DFT results

[DFT-r2SCAN] Ba2 Sr2 Zn1, slab model of the (001) surface, about 13 Å thick (on the ordered crystal's own axes), with La for the outermost Sr: density of states within about 0.2 eV of the Fermi level = 2.196 states/eV per atom
[DFT-HSE06] Co1 La3(001) slab [Pnma], 6.5 Å film: density of states within about 0.2 eV of the Fermi level = 0.865 states/eV per atom
[DFT-PBEsol] Ge1 N1 Ni1 Sr1 [P4/nmm] (remark: doubtful): density of states within about 0.2 eV of the Fermi level = 0.286 states/eV per atom
[DFT-r2SCAN] Mn5 Si1 [P-62m]: density of states within about 0.2 eV of the Fermi level = 0.720 states/eV per atom, shear modulus (Hill average) = 93.48 GPa, Young's modulus (Hill average) = 253.6 GPa, elastic constant C11 = 442.4 GPa, elastic constant C12 = 289.4 GPa, elastic constant C13 = 162.2 GPa
[r2SCAN+SOC] Au1 Pd8 Zn2(100) slab [C2/m], 13.1 Å film: density of states within about 0.2 eV of the Fermi level = 0.853 states/eV per atom
[WC] Ti2TaW2Mo4 [C2/m], (001) surface, 20.1 Å film: density of states within about 0.2 eV of the Fermi level = 0.828 states/eV per atom
[DFT-PBEsol] Al1 As1 C2 Nb4 [P-6m2]: density of states within about 0.2 eV of the Fermi level = 0.378 states/eV per atom, shear modulus (Hill average) = 123.1 GPa, Young's modulus (Hill average) = 305.4 GPa, elastic constant C11 = 335.2 GPa, elastic constant C12 = 95.63 GPa, elastic constant C13 = 149.9 GPa
[optPBE-vdW] Ga2 In1 Rh1 Sc4(11-20) slab [R-3m], 7.1 Å film: density of states within about 0.2 eV of the Fermi level = 0.892 states/eV per atom
[DFT-r2SCAN] V3WAl2C2 [P3m1]: density of states within about 0.2 eV of the Fermi level = 0.540 states/eV per atom
[DFT-r2SCAN] Hf3 Ni2 Ta1 [Fmm2]: density of states within about 0.2 eV of the Fermi level = 0.816 states/eV per atom
[DFT-HSE06] CaIr2Zn4 [I4/mmm], (101) surface, 8.2 Å film: density of states within about 0.2 eV of the Fermi level = 0.366 states/eV per atom
[DFT-HSE06] CoNiCuAl2 [P3m1]: density of states within about 0.2 eV of the Fermi level = 0.353 states/eV per atom
[r2SCAN+SOC] WP2 [Cmc21]: density of states within about 0.2 eV of the Fermi level = 0.172 states/eV per atom
[DFT-PBEsol] Al1 Pd6 Sn2(10-10) slab [P-62m], 6.1 Å film: density of states within about 0.2 eV of the Fermi level = 0.369 states/eV per atom
[HSE12+SOC] Al1 Ga2 Mg3, slab model of the (010) surface, about 7 Å thick ({001} on the underlying tetragonal axes), with In for the outermost Mg (remark: doubtful): density of states within about 0.2 eV of the Fermi level = 0.347 states/eV per atom
[MGGAC] Ni2Si (dinickel silicide) [Pmmn], (010)-oriented surface, 3.8 Å film: density of states within about 0.2 eV of the Fermi level = 0.948 states/eV per atom
[EV93] Zn2In3, (100) film, about 11 Å thick, with Mg for the outermost In: density of states within about 0.2 eV of the Fermi level = 0.435 states/eV per atom
[DFT-r2SCAN] Ta4N5 [I4/m], (100) surface, 10.2 Å film: density of states within about 0.2 eV of the Fermi level = 0.248 states/eV per atom
[DFT-PBEsol] Ag1 Cu9 [P4/m]: density of states within about 0.2 eV of the Fermi level = 0.291 states/eV per atom
[DFT-HSE06] C1 Hf2 [R-3m]: density of states within about 0.2 eV of the Fermi level = 0.481 states/eV per atom, mean Fermi velocity = 4.712 10⁵ m/s
[DFT-HSE06] Mn1 Rh3 Sc2(010) slab [Cmmm], 6.6 Å film: density of states within about 0.2 eV of the Fermi level = 0.372 states/eV per atom, spin polarisation near the Fermi level = -1.77 %, largest spin moment on one atom = 4.145 μB
[MS0] Fe2 Pr1 Si2(101) slab [I4/mmm], 7.3 Å film: density of states within about 0.2 eV of the Fermi level = 0.752 states/eV per atom, spin polarisation near the Fermi level = 65.68 %, largest spin moment on one atom = 2.064 μB
[DFT-HSE06] As1 Ba1 Sb1 Zn2 [P4/nmm]: density of states within about 0.2 eV of the Fermi level = 0.204 states/eV per atom
[DFT-r2SCAN] Sc3Se2S2 [C2/m]: density of states within about 0.2 eV of the Fermi level = 0.292 states/eV per atom
[DFT-PBEsol] N1 Pt1 V3(100) slab [C2/m], 8.8 Å film: density of states within about 0.2 eV of the Fermi level = 0.996 states/eV per atom
[DFT (LDA)] NaCl-type cerium monoxide: density of states within about 0.2 eV of the Fermi level = 1.893 states/eV per atom, mean Fermi velocity = 1.442 10⁵ m/s
[r2SCAN+rVV10] Pd1 Rh2 Ti3 [P4/mmm]: density of states within about 0.2 eV of the Fermi level = 1.244 states/eV per atom
[DFT-HSE06] ZrAuGa [P-6m2]: density of states within about 0.2 eV of the Fermi level = 0.239 states/eV per atom
[DFT-r2SCAN] La1 Rh9 Sc2(100) slab [C2/m], 8.4 Å film: density of states within about 0.2 eV of the Fermi level = 0.912 states/eV per atom
[DFT-HSE06] Ba1 Cu1 Sn1(110) slab [C2/m], 8.3 Å film: density of states within about 0.2 eV of the Fermi level = 0.597 states/eV per atom
[DFT-PBEsol] Au1 Ir1 Ti1 [C2/m]: density of states within about 0.2 eV of the Fermi level = 0.604 states/eV per atom, shear modulus (Hill average) = 68.43 GPa, Young's modulus (Hill average) = 185.0 GPa, Poisson's ratio (Hill average) = 0.351, longitudinal speed of sound in a polycrystal = 4.372 km/s, transverse speed of sound in a polycrystal = 2.093 km/s
[DFT-PBEsol] Al4 Cu7 Ga1(001) slab [P-1], 12.6 Å film: density of states within about 0.2 eV of the Fermi level = 0.306 states/eV per atom